| Compound | Symmetry | System | Functional | Result |
|---|---|---|---|---|
| tetragonal Ca2ZnSnN | P4/mmm | on the lattice of Ca2MgSnN | hybrid DFT (HSE06) | density of states within about 0.2 eV of the Fermi level 0.423 states/eV per atom |
| tetragonal SrRu2Ge2 | I4/mmm | - | BLYP | density of states within about 0.2 eV of the Fermi level 0.431 states/eV per atom |
| trigonal HfTiVN3 | P3m1 | -0.8% biaxial strain in the (0001) plane | r2SCAN+SOC | density of states within about 0.2 eV of the Fermi level 0.485 states/eV per atom; energy relative to the unstrained cell 1.731 meV/atom; mean in-plane stress, positive in tension -3.708 GPa |
| cubic TiCo3B | Pm-3m | on the lattice of ZrCo3B | DFT (LDA) | density of states within about 0.2 eV of the Fermi level 0.338 states/eV per atom; largest spin moment on one atom 0.000 μB |
| trigonal TiNb2Si2C5 | P3m1 | - | hybrid DFT (HSE06) | density of states within about 0.2 eV of the Fermi level 0.322 states/eV per atom |
| tetragonal AgCu2GaS4 | I-42m | - | r2SCAN+D3(BJ) | density of states within about 0.2 eV of the Fermi level 0.695 states/eV per atom |
| tetragonal Ti2CuGe | P4/mmm | -0.5% biaxial strain in the (001) plane | DFT (PBEsol) | density of states within about 0.2 eV of the Fermi level 0.989 states/eV per atom; mean Fermi velocity 2.700 10⁵ m/s; energy relative to the unstrained cell 0.282 meV/atom; mean in-plane stress, positive in tension -0.636 GPa |
| tetragonal BaPt2Zn2 | I4/mmm | at 3 GPa | DFT (LDA) | density of states within about 0.2 eV of the Fermi level 0.374 states/eV per atom |
| hexagonal MgZr4InC2 | P-6m2 | - | HSEsol | density of states within about 0.2 eV of the Fermi level 0.429 states/eV per atom |
| γ′-Ni3Al | Pm-3m | +3.6% biaxial strain in the (110) plane, other dimensions held | WC | density of states within about 0.2 eV of the Fermi level 0.973 states/eV per atom; mean Fermi velocity 2.245 10⁵ m/s |
| cubic HfNb | Fd-3m | - | DFT (r2SCAN) | density of states within about 0.2 eV of the Fermi level 1.567 states/eV per atom; mean Fermi velocity 4.246 10⁵ m/s |
| trigonal Pt3SeS3Te2 | P3m1 | +2.4% biaxial strain in the (0001) plane, other dimensions held | MS-PBEl | density of states within about 0.2 eV of the Fermi level 0.372 states/eV per atom |
| AlCuZn2 | P63/mmc | - | HLE17 | density of states within about 0.2 eV of the Fermi level 0.304 states/eV per atom |
| tetragonal YMnSi | P4/nmm | on the lattice of LaMnSi | HSEsol | density of states within about 0.2 eV of the Fermi level 0.467 states/eV per atom; spin polarisation near the Fermi level -58.40 %; largest spin moment on one atom 3.915 μB |
| Ta6MoW3 | Amm2 | - | hybrid DFT (HSE06) | density of states within about 0.2 eV of the Fermi level 0.699 states/eV per atom |
| trigonal Ti3VC2Ga2 | P3m1 | - | DFT (PBEsol) | density of states within about 0.2 eV of the Fermi level 0.435 states/eV per atom; shear modulus (Hill average) 114.8 GPa; Young's modulus (Hill average) 277.3 GPa; elastic constant C11 304.7 GPa; elastic constant C12 71.67 GPa; elastic constant C13 95.16 GPa |
| orthorhombic WV3C4 | Pmm2 | - | DFT (PBEsol) | density of states within about 0.2 eV of the Fermi level 0.917 states/eV per atom; shear modulus (Hill average) 171.2 GPa; Young's modulus (Hill average) 436.1 GPa; Poisson's ratio (Hill average) 0.274; longitudinal speed of sound in a polycrystal 8.022 km/s; transverse speed of sound in a polycrystal 4.477 km/s |
| rhombohedral Al3BSb4 | R3m | - | DFT (r2SCAN) | density of states within about 0.2 eV of the Fermi level 0.030 states/eV per atom |
| HfNbSi2C4 | P3m1 | -2.25% biaxial strain in the (0001) plane, other dimensions held | optB88-vdW | density of states within about 0.2 eV of the Fermi level 0.380 states/eV per atom; energy relative to the unstrained cell 17.02 meV/atom; mean in-plane stress, positive in tension -9.901 GPa |
| hexagonal Mo4Al3 | P6/mmm | - | DFT (r2SCAN) | density of states within about 0.2 eV of the Fermi level 0.548 states/eV per atom |
| hexagonal SrAg5 | P6/mmm | +3% biaxial strain in the (11-20) plane, other dimensions held | optB88-vdW | density of states within about 0.2 eV of the Fermi level 0.403 states/eV per atom; energy relative to the unstrained cell 16.83 meV/atom; mean in-plane stress, positive in tension 3.838 GPa |
| tetragonal Pt8Sn | I4/mmm | - | AM05 | density of states within about 0.2 eV of the Fermi level 1.011 states/eV per atom |
| hexagonal Zn2InN | P63/mmc | on the lattice of Mg2InN | rMS-RPBEl | density of states within about 0.2 eV of the Fermi level 0.347 states/eV per atom |
| orthorhombic TiAg | Pmma | - | DFT (r2SCAN) | density of states within about 0.2 eV of the Fermi level 0.742 states/eV per atom; mean Fermi velocity 3.901 10⁵ m/s; spin polarisation near the Fermi level -2.82 %; largest spin moment on one atom 1.149 μB |